{"formula": "Ge5 Se1 Sn3 Te7", "sg": "P1, No. 1", "case": "v_Sn (q = 0) (site 1 of 3), 32-atom supercell, elemental reference states", "xc": "DFT-r2SCAN", "remark": "doubtful: it includes the strain energy of another functional's geometry", "defect formation enthalpy ΔHf [eV]": 0.06}
{"formula": "Zn3Ga2Ge3N8", "sg": "Cmm2", "case": "In substituting for Ga (site 1 of 2), 1 in 4", "xc": "DFT-PBEsol", "D(E) averaged from about 0.4 eV below to about 0.4 eV above EF [states/eV per atom]": 0.068}
{"formula": "Sn4 Te5", "sg": "P-3m1, No. 164", "xc": "DFT (LDA)", "E_f [eV per atom]": -0.24}
{"formula": "Co1 Ru1 Sc2 (1 1 0)", "sg": "Fm-3m, No. 225", "case": "4.4-Å-thick slab", "xc": "DFT-HSE06", "computed E_gap [eV]": 0.00}
{"formula": "chalcopyrite ZnSiSb2", "xc": "DFT-r2SCAN", "directionally averaged hole effective mass (harmonic mean) [m_0]": 0.124}
{"formula": "S3 Sc2 Y1 (10-10)", "sg": "P-3m1, No. 164", "case": "6.4-Å-thick slab", "xc": "DFT-PBEsol", "computed E_gap [eV]": 0.00}
{"formula": "Cs2 Mn1 Sn1 Te4", "sg": "Fddd, No. 70", "xc": "DFT-HSE06", "largest atomic spin magnetic moment [μ_B]": 4.537}
{"formula": "Zr4Sn", "sg": "Imma", "xc": "TM", "D(E) averaged from about 0.4 eV below to about 0.4 eV above EF [states/eV per atom]": 1.150}
{"formula": "In2 O6 Si1 Zn1", "sg": "R-3, No. 148", "case": "Ga_Zn, 1 of 4 replaced", "xc": "DFT-PBEsol", "energy of substitution [eV]": 0.26}
{"formula": "Ca1 Mg6 O8 V1", "sg": "P4/mmm, No. 123", "case": "Va_O (q = 0) (next to 1 Ca and 5 Mg), supercell of 32 atoms", "xc": "DFT-PBEsol", "remark": "doubtful: the moment doesn't fit the electron count, so bands are partly filled on this k-mesh", "total spin magnetic moment of the cell [μ_B]": 5.875, "largest atomic spin magnetic moment [μ_B]": 2.239}
{"formula": "Ag1 Al1 Sn1 Te4", "sg": "I-4, No. 82", "case": "Hg_Al, 1 of 5 replaced", "xc": "DFT-r2SCAN", "computed widest gap in the density of states around EF [eV]": 0.882, "computed ε(lowest unoccupied) − ε(highest occupied) [eV]": 0.000}
{"formula": "NbCo2Cu", "sg": "Fm-3m", "case": "(110) surface, 10.2 Å film", "xc": "DFT-r2SCAN", "D(E) averaged from about 0.2 eV below to about 0.2 eV above EF [states/eV per atom]": 0.748}
{"formula": "cubic BaFeO3", "sg": "Pm-3m", "xc": "DFT-PBEsol", "D(E) averaged from about 0.4 eV below to about 0.4 eV above EF [states/eV per atom]": 0.252, "electron spin polarization in an energy window around EF [%]": -23.12, "largest atomic spin magnetic moment [μ_B]": 2.778}
{"formula": "Hf1 Se3 Tl2 (0 1 0)", "sg": "P2_1/m, No. 11", "case": "5.9-Å-thick slab", "xc": "DFT-HSE06", "E_vac − E_CBM [eV]": 3.42}
{"formula": "As3 Ga2 In4 P3", "sg": "Pm, No. 6", "case": "Zn_Ga (next to 1 As and 3 P), 1 of 4 replaced", "xc": "DFT-HSE06", "computed widest gap in the density of states around EF [eV]": 0.968, "computed ε(lowest unoccupied) − ε(highest occupied) [eV]": 0.000}
{"formula": "F6 Li1 Na1 Te1", "sg": "P312, No. 149", "xc": "TASK", "directionally averaged hole effective mass (harmonic mean) [m_0]": 2.464}
{"formula": "Mg2PbMnO6", "sg": "R3", "case": "In substituting for Mg (site 1 of 2), 1 in 8", "xc": "AM05", "remark": "doubtful: it includes the strain energy of another functional's geometry", "energy of substitution [eV]": 2.41}
{"formula": "Ca1 Ga1 Si1 Sr1", "sg": "Amm2, No. 38", "case": "Ta_Ca, 1 of 7 replaced", "xc": "MACE-MPA-0 (machine-learned potential)", "energy of substitution [eV]": 2.34}
{"formula": "Al1 Mo1 Ni1 Ta1 (1 1 0)", "sg": "F-43m, No. 216", "case": "6.5-Å-thick slab", "xc": "DFT (LDA)", "remark": "doubtful: it includes the strain energy of another functional's geometry", "specific surface energy [J/m²]": 2.60}
{"formula": "Mo2 Nb1 Ta1", "sg": "Pmmm, No. 47", "case": "Ta_Mo (q = 0) (next to 4 Mo and 4 Nb), 32-atom supercell, elemental reference states", "xc": "DFT-PBEsol", "defect formation enthalpy ΔHf [eV]": 0.00}
{"formula": "Mo4 S1 Se6 Te1", "sg": "P3m1, No. 156", "case": "Se_i (q = 0), supercell of 48 atoms", "xc": "r2SCAN+D3(BJ)", "remark": "doubtful: the cells may differ in a second way, such as a distortion that only some of them made, so their differences needn't come from the stated change", "largest atomic shift in the host crystal [Å]": 1.608}
{"formula": "Au4 Ga4 Ni3 Pd1 Pt4", "sg": "I4mm, No. 107", "xc": "DFT-r2SCAN", "atomic volume [Å3/atom]": 14.5}
{"formula": "Ag3 Cu7 (1 1 0)", "sg": "P4mm, No. 99", "case": "7.7-Å-thick slab", "xc": "BEEF-vdW", "E_vac − EF [eV]": 4.60}
{"formula": "S1 Y1", "case": "(001)-oriented film, thickness ≈ 11 Å, Mn substituted for the outermost Y", "xc": "HSE12s", "magnetic moment [μB/atom]": 1.18}